At the DFT-HSE06 level, the point defect Ca_Hf in monoclinic hafnia (total magnetization (μB): 1 for q = -1, 0 for q = -2) (remark: one charge is never the lowest (negative U); the host also self-traps holes; such energies were too low in their lab check) shows a vertical photoionisation energy for hole release from charge state -1 of 2.23 eV. At the DFT-r2SCAN level, the point defect Nᵢ in monoclinic gallium(III) oxide (total magnetization (μB): 1 for q = +4, 0 for q = +3) (remark: the same atoms are lower as another defect; one charge would lose its carrier to a band; the host also self-traps holes; such energies were too low in their lab check) shows a vertical photoionisation energy for hole release from charge state +4 of 1.43 eV. At the DFT-r2SCAN level, the point defect Te_O in baddeleyite (zirconium dioxide) (O sublattice position coordinated by 4 Zr atoms, mean separation 2.21 Å, total spin magnetization 1 μB (charge state +5), 0 μB (charge state +4), metastable state of the +5 defect) (remark: it has rearranged away from the named sites; one charge is never the lowest (negative U); an unsure charge correction; the host also self-traps holes; such energies were too low in their lab check) shows a vertical photoionisation energy for hole release from charge state +5 of 1.20 eV. At the DD-r²SCAN level, the point defect P_O in InGaZnO₄ (IGZO) (P2/m) (with an ordered cation distribution, O site with local environment 2 Ga + 2 Zn, mean neighbour distance 2.03 Å, net spin moment 0 μB when the charge is +1 and 1 μB when it is 0, in a metastable geometry when it is +1) (remark: one charge is never the lowest (negative U); such values missed their lab check) shows an optical ionization energy (vertical) for electron detrapping from charge 0 of 2.93 eV and an Eem for hole capture at q = 0 (vertical, if radiative) of 1.16 eV.